Computed values

Q: What does HSE06 on r²SCAN+rVV10 geometries give for antipolar orthorhombic (Pbca) Hf0.25Zr0.75O2 with Y on 12.5% of the cation sites and compensating vacancies on 3.12% of the O sites (stress-free, one quasi-random Zr21Hf7Y4O62 cell) (remark: not checked against measurements)?
A: The calculated band gap (counting any defect levels) is 5.28 eV.

Task: estimate the HSE06 on r²SCAN+rVV10 geometries result for polar orthorhombic (Pca21) Hf0.5Zr0.5O2 with Er on 6.25% of the cation sites and compensating vacancies on 1.56% of the O sites (clamped to the polar phase's (001) plane at +2% biaxial strain, in its own lowest orientation, one quasi-random Hf15Zr15Er2O63 cell) (remark: not checked against measurements; 4f levels left out).
Answer: calculated band gap (counting any defect levels) 4.94 eV

Q: What does rev-vdW-DF2 with spin-orbit coupling give for a bilayer of GaSe-type Ga2SSe (S-Ga-Ga-Se from the bottom) on HfS2 in AbC BaaB stacking (sites lettered from the bottom, anions in capitals, strained to a common lattice) (remark: not checked against measurements)?
A: The calculated band gap is 0.84 eV.

Task: estimate the HSE06 on r²SCAN+rVV10 geometries result for w-GaN with 4.17% As on the anion sublattice (stress-free, Ga48N46As2 cell, lowest unconstrained path found for polarization reversal in 48 formula units).
Answer: calculated band gap (at the transition state) 2.26 eV

Q: What does HSE06 on r²SCAN+rVV10 geometries give for rocksalt-structured ZnO with substitutional Zr (2.08% of cation sites) and charge-compensating cation vacancies (2.08% of cation sites) (stress-free, one quasi-random Zn46ZrO48 cell) (remark: this method missed its lab check)?
A: The calculated band gap (counting any defect levels) is 2.86 eV.

Q: What does r2SCAN give for Zn-doped zinc-blende BeO (4.17% of cations replaced) (stress-free, one quasi-random Be46Zn2O48 cell) (remark: the same calculation in HSE06 missed its lab check)?
A: The calculated band gap (counting any defect levels) is 7.26 eV.

Q: What does HSE06 on r²SCAN+rVV10 geometries give for a SnSSe/HfSe₂ van der Waals bilayer in AbC AbC stacking, upper SnSSe layer with Se facing HfSe₂, S facing vacuum and Sn in between (sites lettered from the bottom, anions in capitals, strained to a common lattice) (remark: not checked against measurements)?
A: The calculated band gap is 1.12 eV.

Q: What does r²SCAN+rVV10 give for Ti-site co-substituted CaTiO₃ perovskite (1 Mg + 1 W, 8-f.u. cell) (lowest arrangement found, stress-free, space group P1) (remark: not checked against measurements)?
A: The calculated band gap is 2.30 eV.

Task: estimate the LDA result for wurtzite GaN with Zn on 16.7% of the cation sites and Zr on 16.7% of the cation sites ((0001) film at 0% biaxial strain, one quasi-random Ga32Zn8Zr8N48 cell) (remark: the same calculation in HSE06 missed its lab check).
Answer: calculated band gap (counting any defect levels) 1.49 eV

Q: What does HSE06 on r²SCAN+rVV10 geometries give for (Sr, Sn)-codoped w-AlN with Sr on 12.5% and Sn on 12.5% of cation sites (stress-free, one quasi-random Al36Sr6Sn6N48 cell, uniform polarization reversal through the layered hexagonal structure)?
A: The calculated band gap (at the transition state) is 2.54 eV.

Q: What does one-shot HSE06 on r²SCAN+rVV10 orbitals and geometries give for an unsupported 6-cation-layer (001) slab cleaved from ferroelectric o-ZrO₂ (Pca21) (polar axis c, 1×2 cell, with 1 × (O²⁻ added on the positive face and O²⁻ taken off on the negative face) per 53 Å² cell) (remark: not checked against measurements; it may have no barrier to the lower form; only metastable; the k-mesh can miss a band edge)?
A: The calculated band gap (counting any surface states) is 5.04 eV.

Task: estimate the HSE06 on r²SCAN+rVV10 geometries result for antipolar orthorhombic (Pbca) HfO2 with Ba on 3.12% of the cation sites and Mo on 3.12% of the cation sites (stress-free, one quasi-random Hf30BaMoO64 cell) (remark: not checked against measurements).
Answer: calculated band gap (counting any defect levels) 2.62 eV

Task: estimate the HSE06 on r²SCAN+rVV10 geometries result for polar orthorhombic (Pca21) Hf0.5Zr0.5O2 with Y on 12.5% of the cation sites and F on 6.25% of the anion sites (stress-free, one quasi-random Hf14Zr14Y4O60F4 cell, uniform polarization reversal with the polar and spacer layers swapping roles).
Answer: calculated band gap (at the transition state) 5.65 eV

Task: estimate the LDA result for layered hexagonal (held flat) GaN with Li on 16.7% of the cation sites and Nb on 16.7% of the cation sites (stress-free, one quasi-random Ga32Li8Nb8N48 cell) (remark: the same calculation in HSE06 missed its lab check; a structure wasn't relaxed in its final electronic state; a structure has almost no gap, so the k-mesh may be too coarse).
Answer: calculated band gap (counting any defect levels) 0.00 eV

Task: estimate the HSE06 on r²SCAN+rVV10 geometries result for Lu-substituted polar orthorhombic HfO₂ with Lu on 6.25% of cation sites and 1.56% of the O sites vacant to compensate it ((111) film at 0% biaxial strain, one quasi-random Hf30Lu2O63 cell, uniform polarization reversal with the polar and spacer layers swapping roles).
Answer: calculated band gap (at the transition state) 5.48 eV

Q: What does HSE06 on r²SCAN+rVV10 geometries give for gallium-doped wurtzite Zn₀.₆₇Mg₀.₃₃O (4.17% of the cation sites) with 2.08% compensating cation vacancies (stress-free, one quasi-random Zn29Mg16Ga2O48 cell, uniform polarization reversal through the layered hexagonal structure)?
A: The calculated band gap (at the transition state) is 3.25 eV.